DFT results

When triclinic ReFe3O8 (space group P1, no. 1) is calculated with HSE06, the calculated Eg is 2.4 eV.